At the DD-PBE0 on HSE06 geometries level, the point defect O_{i} in 4H-silicon carbide (4H polytype, charge -1, spin 1/2, about Cs symmetry) (remark: this charge is never the stable one; probably depends on the cell's size) shows a spin population summed over all C atoms of 0.31 electrons, a spin population summed over all O atoms of 0.01 electrons and a spin population summed over all Si atoms of 0.68 electrons.